Simulation summary

Calculations on an arsenic atom occupying a selenium lattice site (AsSe) in Y2Se3 (diyttrium triselenide) (No. 70) (site multiplicity 32, Wyckoff letter h, frac. coords 0.12 0.37 0.21) with r2SCAN+rVV10 with HSE06 band edges yield a no. of unpaired e⁻ (charge +3) of 0.00, a no. of unpaired e⁻ (charge 0) of 1 and a no. of unpaired e⁻ (charge -1) of 0.00. Calculations on a (001)-oriented surface of La2CuAl7 (No. 99) (top layer Al, then 2 Al) with DFT-r2SCAN yield a vacuum work function of 4.3 eV. With r2SCAN+U, we obtain for a substitutionally disordered alloy of SrV0.25Ge0.75O3 (No. 221) a formation enthalpy of -2.6 eV per atom. Calculations on a nitrogen atom occupying an oxygen lattice site (NO) in Ba2LaNbO6 (No. 12) (Wyckoff position 8j (0.04, 0.27, 0.32), chemical potential limit giving the lowest defect formation energy) with r2SCAN with HSE06 band edges (remark: further charges may be stable) yield a formation energy (EF = Eg/2) of 1.82 eV.